- adsorbate-free Rh (111) facet, C atom (bonded to H and 2 C, and to Rh of the surface; C-C 1.47 to 1.50 Å, C-surface Rh 2.09 Å) of intact adsorbed Ru(EtCp)2, adsorbate coverage of 1.01 per nm²: r²SCAN on r²SCAN+rVV10 geometries (remark: partly dissociated, with a bond stretched by over 18%) ground-state q_Bader(C) -0.07 e, atoms-in-molecules (AIM) charge on C with the core vacancy present and its charge counted -1.07 e, adsorbate Bader electron gain in the core-hole state (overstates charge transfer) 0.92
- gaseous butanal, C atom (bonded to H, O and C), isolated molecule: r²SCAN on r²SCAN+rVV10 geometries ground-state q_Bader(C) 0.99 e, atoms-in-molecules (AIM) charge on C with the core vacancy present and its charge counted 0.01 e